Task: estimate the RPA@r²SCAN result for tetragonal silver zinc phosphate [I4̄].
Answer: heat of formation -1.81 eV per atom

Q: What does WC give for orthorhombic Sc₆InN₇ [Immm] (remark: doubtful: it includes the strain energy of another functional's geometry)?
A: The heat of formation is -1.99 eV per atom.

Q: What does HSE06 give for tetragonal AuCuIn₄ [I422] (remark: doubtful: it includes the strain energy of another functional's geometry)?
A: The heat of formation is -0.12 eV per atom.

Task: estimate the rVV10 result for SnWS4 [P2/m].
Answer: heat of formation -0.53 eV per atom

Q: What does HSE06 give for monoclinic In₂Ga₂N₃As [Cm]?
A: The heat of formation is 0.00 eV per atom.

Task: estimate the PET-MAD-S 1.6 (machine-learned potential) result for Ti5MoC3N3 [P3m1].
Answer: heat of formation -1.34 eV per atom

Task: estimate the PET-MAD-S 1.6 (machine-learned potential) result for cubic Cs₂KRhCl₆ [Fm3̄m].
Answer: heat of formation -1.77 eV per atom

Q: What does r2SCAN give for tetragonal TiNbC [I4₁md]?
A: The heat of formation is -0.66 eV per atom.

Task: estimate the PET-OMAD-S (machine-learned potential) result for monoclinic CdZn₂STeSe [C2].
Answer: heat of formation -0.56 eV per atom

Task: estimate the MACE-MPA-0 (machine-learned potential) result for cubic TiPtZnIn [F4̄3m].
Answer: heat of formation -0.42 eV per atom

Task: estimate the r2SCAN result for cubic KVCl₆ [F4̄3m].
Answer: heat of formation -1.46 eV per atom

Q: What does HSE06 give for orthorhombic Ag₃PSe₄ [Pmn2₁]?
A: The heat of formation is -0.20 eV per atom.

Q: What does WC give for cubic LiZrIrSn [F4̄3m]?
A: The heat of formation is -0.80 eV per atom.

Q: What does RPA@r²SCAN give for rhombohedral Al₂ZrN₂ [R3̄m]?
A: The heat of formation is -1.08 eV per atom.

Q: What does r2SCAN give for KNaHOCl [Pm]?
A: The heat of formation is -1.72 eV per atom.

Q: What does r2SCAN give for tetragonal VRuGa [I4mm]?
A: The heat of formation is -0.39 eV per atom.